inverse Heusler Mn2NiSn by r²SCAN+rVV10 → formation energy -0.14 eV per atom
AgAuF8 (P-1) by r²SCAN+D4 → formation energy -1.01 eV per atom
KNiBr3 (I4/mcm) by r²SCAN+rVV10 → formation energy -1.15 eV per atom
CaLuRu4Ge4 (P4/mmm) by r2SCAN meta-GGA → formation energy -0.59 eV per atom
ZrSeS2 (P21/m) by r²SCAN+rVV10 → formation energy -1.33 eV per atom
Ge2SeS (R3m) by r²SCAN+rVV10 → formation energy -0.25 eV per atom
Li2Ni2Tc2O7 (C2/m) by r²SCAN+U → formation energy -1.68 eV per atom
TaSeS (R3m) by r²SCAN+rVV10 → formation energy -1.07 eV per atom
Ba3CoFe2O9 (R-3m) by r2SCAN meta-GGA → formation energy -2.18 eV per atom
Er3ReSi2 (P63/mcm) by r2SCAN meta-GGA → formation energy -0.40 eV per atom
Ge2H7Cl3 (P1) by r²SCAN+D4 → formation energy -0.29 eV per atom
Hg3C2H2 (I213) by HSE06+D3 → formation energy 0.68 eV per atom
LiNbI2Br4 (C2) by HSEsol → formation energy -0.99 eV per atom
MgAuGa2 (P63mc) by r2SCAN meta-GGA → formation energy -0.18 eV per atom
LiMn2S4 (Fd-3m) by r2SCAN meta-GGA → formation energy -0.98 eV per atom
Gd2Co3Ga (R-3m) by r2SCAN meta-GGA → formation energy -0.23 eV per atom
Ir2Se2IBr (Pmc21) by r2SCAN meta-GGA → formation energy -0.28 eV per atom
AgBiO2 (C2/c) by r2SCAN meta-GGA → formation energy -0.79 eV per atom
K2TeO3 (P-3) by r2SCAN meta-GGA → formation energy -1.64 eV per atom
Bi2Ta3Te5 (I-43m) by r²SCAN+rVV10 → formation energy -0.26 eV per atom
Lu2CTe (P63/mmc) by r2SCAN meta-GGA → formation energy -1.06 eV per atom
RbV2S2F (P4/mmm) by r²SCAN+rVV10 → formation energy -1.71 eV per atom
Zr2CoGe2 (C2/m) by r2SCAN meta-GGA → formation energy -0.75 eV per atom
Ba5Pt2Cd (I4/mcm) by r2SCAN meta-GGA → formation energy -0.60 eV per atom